formula & symmetry & system & method & remark & result \\
\hline
In$_{2}$Ga$_{2}$AlAs$_{5}$(100) surface & I-4m2, No. 119 & film thickness 6.2 Å & GGA-PBEsol & - & surface formation energy 0.69 J/m^2 \\
Cs2HOCl & - & (010) film, about 9 Å thick (on the ordered crystal's own axes), with Rb for the outermost Cs & GGA-PBEsol & - & electron affinity 1.43 eV \\
ScTiNi & P-62m & (10-10) surface, 9.1 Å film & r²SCAN & - & density of states within about 0.2 eV of the Fermi energy 0.980 states/eV per atom \\
MgSc4C2S & P-6m2 & neutral S-on-C antisite, 32-atom cell, from the pure elements & OFR2 & doubtful: it includes the strain energy of another functional's geometry & defect formation enthalpy ΔH$_{f}$ -2.18 eV \\
trigonal Zn2Au2LaMg (10-10) surface & P-3m1 & 7.8-Å-thick slab & AM05 & - & workfunction 3.22 eV \\
Mg$_{4}$Pt$_{5}$Cu & P4/mmm, No. 123 & neutral B$_\text{i}$, 40-atom supercell & r²SCAN & - & density of states within about 0.4 eV of the Fermi energy 0.218 states/eV per atom \\
Ga3AlP2Sb2 & Pm & neutral Sb vacancy (next to 1 Al and 3 Ga), 32-atom cell & GW (G0W0 from r2SCAN) & - & calculated widest DOS gap near the Fermi level E$_{F}$ 0.308 eV; calculated energy gap between occupied and unoccupied states 0.308 eV \\
CsCl-type RuSi & Pm-3m & - & SCAN+rVV10 & - & density of states within about 0.4 eV of the Fermi energy 0.121 states/eV per atom \\
Nb3Rh & P4/mmm & Ti substituting for Nb (next to 8 Nb), 1 in 24 & HISS & - & density of states within about 0.4 eV of the Fermi energy 0.623 states/eV per atom \\
AlTiNbO6 & Cc & Cd substituting for Al, 1 in 4 & r²SCAN & - & energy of substitution 6.00 eV \\
HfTi15Zn8N8 & P3m1 & - & r2SCAN+SOC & - & density of states within about 0.4 eV of the Fermi energy 0.483 states/eV per atom \\
Zn$_{2}$ZrTi$_{2}$SnO$_{10}$ & Cm, No. 8 & - & r²SCAN & doubtful & hole effective mass (harmonic mean over directions) 3.565 m_e \\